First-principles data

W3Pd (space group Pm-3n) was studied in DFT (PBEsol), where its V/N equals 15.4 Å³/atom. Within HSE06 hybrid DFT, Mg substituting for Bi in a sheet of Bi2In2Sb2Te9 (1 in 4) is found to have a calculated largest E_g near the Fermi energy of 0.631 eV and a calculated E_LUMO − E_HOMO of 0.000 eV. Within MACE-MPA-0 (machine-learned potential), Ba4ZnCuH12 (space group Cmmm) is found to have a bulk modulus B_0 of 40 GPa. Within HLE17, the Au_{Pd} defect in LuPd2Si2 (space group I4/mmm) (1 in 10) is found to have an average DOS within approximately ±0.4 eV of the Fermi level of 0.387 states/eV per atom. A (10-11) slab of AuAg4 (space group R-3m) (9.9 Å film) was studied in PET-OMAD-S (machine-learned potential), where its specific surface energy equals 1.18 J/m². The O_{F} defect (site 1 of 2) in MgMoF6 (space group C2/m) (1 in 24) was studied in r2SCAN+rVV10, where its energy of substitution equals 0.52 eV. Within MACE-MPA-0 (machine-learned potential), TiW5PtAl (space group Pmm2) is found to have a V/N of 15.7 Å³/atom. Li2RhAl (space group F-43m) was studied in r2SCAN meta-GGA, where its 589 nm reflectivity equals 68.58 % and its refractive index n (λ = 589 nm) equals 1.746. Within r2SCAN meta-GGA, the F_{O} defect in Zr6NO (space group P-31c) (1 in 4) is found to have an energy of substitution of 1.73 eV. Sn5HgSe6 (space group C2/m) was studied in r2SCAN meta-GGA, where its average distance between Sn and its 6 nearest neighbours equals 2.983 Å. Within r2SCAN meta-GGA, a (110) slab of Ni8Cu (space group I4/mmm) (20.8 Å film) is found to have a calculated E_g of 0.00 eV. Within PBEsol+DMFT, the I_{S} defect (site 1 of 3) in MoSTe (space group P3m1) (1 in 12) is found to have a largest lasting magnetic moment of any d shell in the paramagnetic regime of 0.191 μB and a max. instantaneous d moment of 1.775 μB. Within r2SCAN+D3(BJ), the neutral V_{Mg} defect (next to 4 Ga and 8 Mg) in Mg6GaSn (space group P4/mmm) (32-atom cell, from the pure elements) is found to have a formation enthalpy of 0.70 eV. A (001)-cut slab of Ca4Sn2N (about 7 Å thick (on the ordered crystal's own axes), with Cd for the outermost Ca) was studied in MS-PBEl, where its WF equals 4.32 eV. Within HSE06 hybrid DFT, the (001) surface of TbZn3 (space group Pnma) (4.9 Å film) is found to have a calculated E_g of 0.00 eV. The neutral V_{Zn} defect in NiAu2Zn (space group P4/mmm) (32-atom cell) was studied in HSE06 hybrid DFT (remark: doubtful), where its average DOS within approximately ±0.4 eV of the Fermi level equals 0.262 states/eV per atom.